substitutional F at the O site in amorphous InGaZnO4 quenched at 3 K/ps, O site coordinated by one Ga (1.90 Å), two Zn (1.92, 2.01 Å) and one In (2.30 Å) in the pristine host, Fermi level at CBM, relative to ½F2 and ½O2 by HSE06 (relaxed in HSE06) (remark: a learned potential made the glass; not checked against measurements; one site in one model) => formation energy of the defect in the +1 charge state -0.48 eV
wurtzite AlN with Zn on 8.33% of the cation sites and Zr on 8.33% of the cation sites, (0001) film at +1% biaxial strain, one quasi-random Al40Zn4Zr4N48 cell by DFT-PBEsol (remark: not checked against measurements) => stiffened longitudinal acoustic velocity along c 9.10 km s⁻¹
a-Ta2O5, one H2 molecule, single-cell bottleneck in a ring containing 5 tantalum and 5 oxygen atoms, center-to-nearest-atom distance 1.69 Å in the pristine glass, closest approach 1.92 Å between H and O by PBE0-D3(BJ) on r2SCAN+rVV10 geometries (remark: not checked against measurements; a learned potential made the glass) => activation energy for permeation, from the gas phase to the top of the easiest path through the glass 1.48 eV, ETS − E_min for diffusion (TS: highest point of the easiest path through the glass, min: lowest-energy site) 1.47 eV
interstitial H in a TiN(001)/a-HfO2/TiN(001) stack, N = 8.6×10¹³ cm⁻², inside the electrode at 3.2 Å from interface 1 by DFT-r2SCAN (remark: one site in one model; not checked against measurements) => E^f at EF of the metal electrode, vs. H2 molecules 2.34 eV